DFT results

crystal; functional; remark; p-type Schottky barrier height [eV]
crystalline Tc/amorphous Al2O3 stack, with 7 interfacial O atoms per nm²; r²SCAN with HSE06 band edges; "a learned potential made the glass; doubtful"; 2.983
crystalline Ti3TaC4 on amorphous ZrO2 with 4.5 O/nm² between them; r²SCAN with HSE06 band edges; "a learned potential made the glass; doubtful"; 4.215